diamond cubic Si (Fd-3m, no. 227), (In$_{\mathrm{Si}}$–S$_{\mathrm{Si}}$) defect complex, charge 0, spin 1/2, about C3v symmetry, nucleus: Si with 3 Si at 2.34 to 2.35 Å and 1 S at 2.39 Å, with the most spin, mean of 3 alike; r2SCAN on HSE06 geometries (remark: probably depends on the cell's size; the isotropic part lacks core polarization); A$_{iso}$(²⁹Si) -46.9 MHz; ²⁹Si dipolar hyperfine coupling T (A∥ = a$_{iso}$ + 2T) -12.4 MHz
4H-SiC, (P$_{\mathrm{Si}}$–F$_{\mathrm{i}}$) defect complex, 4H polytype, charge +1, spin 1/2, on the quasi-cubic site of Si, about C1 symmetry, nucleus: Si with 4 C at 1.83 to 1.88 Å, 1.83 Å from the atom with the most spin; PBEsol on HSE06 geometries (remark: this charge is never the stable one; the isotropic part lacks core polarization); A$_{iso}$(²⁹Si) 22.0 MHz; ²⁹Si dipolar hyperfine coupling T (A∥ = a$_{iso}$ + 2T) 0.29 MHz